One H2O molecule in hydrogen-free a-SiOC containing 9 at.% carbon (Si<sub>42</sub>C<sub>10</sub>O<sub>64</sub> cell) (energetically preferred site in one glass model, centered 2.11 Å from the nearest atom of the unperturbed network, closest approach O–Si at 1.85 Å) was studied in r2SCAN+rVV10 (remark: not checked against measurements; the glass is a bond-switching model; for the intact gas, which may also react with the glass), where its dissolution energy (referenced to the free gas, negative if favorable) equals -0.91 eV and its ZPE correction to E<sub>sol</sub> equals 0.14 eV.